Simulation summary

GGA-PBEsol gives rock-salt rubidium fluoride (-1% equibiaxial strain in (110)) an electron effective mass of 0.48 m_0.

rev-vdW-DF2 gives PbZnS2 (P-6m2, no. 187) an electron effective mass of 0.22 m_0.

As measured, CdTe (zincblende, F-43m) has an electron mass of 0.096 m_e (298 K). r²SCAN gives wurtzite CdTe (P63mc) an electron effective mass of 0.09 m_0.

GGA-PBE predicts that GeC7 (P-43m, no. 215) (ε_biax = +1% in the (001) plane, all other strains zero) has an electron effective mass of 0.43 m_0.